Simulation summary

Ca2IrN2 in I4/mmm by r²SCAN => colour CIELAB (L*) 71, colour CIELAB (a*) -3, colour CIELAB (b*) -3, colour CIELAB (C*) 4
Li$_3$Y$_2$NpSe$_6$ in C2/m by r2SCAN shifted to the HSE06 gap => refractive index at long wavelengths 2.46, electronic permittivity 6.07, refractive index at 589 nm 2.77, birefringence at long wavelengths 0.193, birefringence at 589 nm 0.455, onset of direct absorption at 1 per μm 2.15 eV
Y$_2$Sc$_4$Ga$_3$N$_3$ in C2/c by r²SCAN => electrons per atom (filled shells, Y 4d) 1.8, band centre from the Fermi level (filled shells, Y 4d) -2.52 eV, electrons per atom (filled shells, Sc 3d) 1.6, band centre from the Fermi level (filled shells, Sc 3d) -2.52 eV, electrons per atom (filled shells, Ga 4s) 1.1, band centre from the Fermi level (filled shells, Ga 4s) -6.16 eV
Cr$_3$GaC in Pm$\bar{3}$m by r²SCAN => mean spins with what they induce (Cr) 2.46 μB